Simulation summary

When low-temperature 4H-MnO3Sr is calculated with r2SCAN+U, the percent change of axes for 1 percent of volume (a) is 0.37, the percent change of axes for 1 percent of volume (b) is 0.35 and the percent change of axes for 1 percent of volume (c) is 0.28.
When ErK3O8V2 (P-3m1) is calculated with DFT (r2SCAN), the percent change of axes for 1 percent of volume (a) is 0.27 and the percent change of axes for 1 percent of volume (c) is 0.47.
When Bi2MgSn (I-42d) is calculated with r2SCAN+rVV10, the percent change of axes for 1 percent of volume (a) is 0.34 and the percent change of axes for 1 percent of volume (c) is 0.31.
We ran DFT (r2SCAN) on L10 GaTi (P4/mmm) and found that its percent change of axes for 1 percent of volume (a) is 0.34 and its percent change of axes for 1 percent of volume (c) is 0.32.
When Ba2Si (Pnma) is calculated with DFT (r2SCAN), the percent change of axes for 1 percent of volume (a) is 0.44, the percent change of axes for 1 percent of volume (b) is 0.32 and the percent change of axes for 1 percent of volume (c) is 0.24.
We ran DFT (r2SCAN) on BeCu2S4Si (I-42m) and found that its percent change of axes for 1 percent of volume (a) is 0.34 and its percent change of axes for 1 percent of volume (c) is 0.32.
We ran r2SCAN+U on FeB4O7 (P21/m) and found that its percent change of axes for 1 percent of volume (a) is 0.33, its percent change of axes for 1 percent of volume (b) is 0.35 and its percent change of axes for 1 percent of volume (c) is 0.27.
When ordered BeSiAs1.5P0.5 (C2) is calculated with DFT (r2SCAN), the percent change of axes for 1 percent of volume (a) is 0.33, the percent change of axes for 1 percent of volume (b) is 0.33 and the percent change of axes for 1 percent of volume (c) is 0.34.
We ran DFT (r2SCAN) on palmierite-type Ba3Nb2O8 and found that its percent change of axes for 1 percent of volume (a) is 0.46 and its percent change of axes for 1 percent of volume (c) is 0.08.
When Li2CdSiS4 (Pmn21) is calculated with DFT (r2SCAN), the percent change of axes for 1 percent of volume (a) is 0.24, the percent change of axes for 1 percent of volume (b) is 0.45 and the percent change of axes for 1 percent of volume (c) is 0.31.
We ran r2SCAN+rVV10 on kesterite AgCuSe4SnZn and found that its percent change of axes for 1 percent of volume (a) is 0.34 and its percent change of axes for 1 percent of volume (c) is 0.33.
We ran DFT (r2SCAN) on BiCa2O6Sc (P21/c) and found that its percent change of axes for 1 percent of volume (a) is 0.35, its percent change of axes for 1 percent of volume (b) is 0.28 and its percent change of axes for 1 percent of volume (c) is 0.37.
When Ga4GeSb2Se (I-42m) is calculated with r2SCAN+rVV10, the percent change of axes for 1 percent of volume (a) is 0.34 and the percent change of axes for 1 percent of volume (c) is 0.32.
We ran r2SCAN+rVV10 on Ca2SnS4 (Pnma) and found that its percent change of axes for 1 percent of volume (a) is 0.46, its percent change of axes for 1 percent of volume (b) is 0.35 and its percent change of axes for 1 percent of volume (c) is 0.19.
When alpha-BaZr(PO4)2 (C2/m) is calculated with DFT (r2SCAN), the percent change of axes for 1 percent of volume (a) is 0.64, the percent change of axes for 1 percent of volume (b) is 0.08 and the percent change of axes for 1 percent of volume (c) is 0.26.
When Au3F8 (P21/c) is calculated with r2SCAN+rVV10, the percent change of axes for 1 percent of volume (a) is 0.48, the percent change of axes for 1 percent of volume (b) is 0.10 and the percent change of axes for 1 percent of volume (c) is 0.38.
We ran r2SCAN+rVV10 on InSiTe3 (P-31m) and found that its percent change of axes for 1 percent of volume (a) is 0.15 and its percent change of axes for 1 percent of volume (c) is 0.71.
When In2O5P (P-1) is calculated with DFT (r2SCAN), the percent change of axes for 1 percent of volume (a) is 0.31, the percent change of axes for 1 percent of volume (b) is 0.24 and the percent change of axes for 1 percent of volume (c) is 0.48.
We ran DFT (r2SCAN) on CCr2PrSi2 (P4/mmm) and found that its percent change of axes for 1 percent of volume (a) is 0.27 and its percent change of axes for 1 percent of volume (c) is 0.45.
When CoP2W (P63/mmc) is calculated with DFT (r2SCAN), the percent change of axes for 1 percent of volume (a) is 0.36 and the percent change of axes for 1 percent of volume (c) is 0.28.
We ran DFT (r2SCAN) on triclinic MoO4Zn and found that its percent change of axes for 1 percent of volume (a) is 0.28, its percent change of axes for 1 percent of volume (b) is 0.23 and its percent change of axes for 1 percent of volume (c) is 0.53.
We ran DFT (r2SCAN) on C14 Laves phase Co2Nb and found that its percent change of axes for 1 percent of volume (a) is 0.31 and its percent change of axes for 1 percent of volume (c) is 0.39.
When InO3Y (Pnma) is calculated with DFT (r2SCAN), the percent change of axes for 1 percent of volume (a) is 0.13, the percent change of axes for 1 percent of volume (b) is 0.61 and the percent change of axes for 1 percent of volume (c) is 0.27.
We ran r2SCAN+rVV10 on BiS3Sb (Pnma) and found that its percent change of axes for 1 percent of volume (a) is 0.16, its percent change of axes for 1 percent of volume (b) is 0.11 and its percent change of axes for 1 percent of volume (c) is 0.73.
When Ba5Bi3 (P63/mcm) is calculated with r2SCAN+rVV10, the percent change of axes for 1 percent of volume (a) is 0.21 and the percent change of axes for 1 percent of volume (c) is 0.59.
We ran r2SCAN+U on YVO3 (Pnma) and found that its percent change of axes for 1 percent of volume (a) is 0.27, its percent change of axes for 1 percent of volume (b) is 0.36 and its percent change of axes for 1 percent of volume (c) is 0.37.
When B3Ge (Imma) is calculated with DFT (r2SCAN), the percent change of axes for 1 percent of volume (a) is 0.39, the percent change of axes for 1 percent of volume (b) is 0.31 and the percent change of axes for 1 percent of volume (c) is 0.30.
We ran r2SCAN+U on GeO4V (Cmmm) and found that its percent change of axes for 1 percent of volume (a) is 0.37, its percent change of axes for 1 percent of volume (b) is 0.38 and its percent change of axes for 1 percent of volume (c) is 0.25.
We ran r2SCAN+rVV10 on As3Cd4K (R-3m) and found that its percent change of axes for 1 percent of volume (a) is 0.23 and its percent change of axes for 1 percent of volume (c) is 0.55.
When Ba5Cr5O14 (C2/m) is calculated with r2SCAN+U, the percent change of axes for 1 percent of volume (a) is 0.36, the percent change of axes for 1 percent of volume (b) is 0.36 and the percent change of axes for 1 percent of volume (c) is 0.28.
When Bi2O6Te (Cmce) is calculated with DFT (r2SCAN), the percent change of axes for 1 percent of volume (a) is 0.26, the percent change of axes for 1 percent of volume (b) is 0.60 and the percent change of axes for 1 percent of volume (c) is 0.14.
When Be2N3P (Cmc21) is calculated with DFT (r2SCAN), the percent change of axes for 1 percent of volume (a) is 0.35, the percent change of axes for 1 percent of volume (b) is 0.34 and the percent change of axes for 1 percent of volume (c) is 0.31.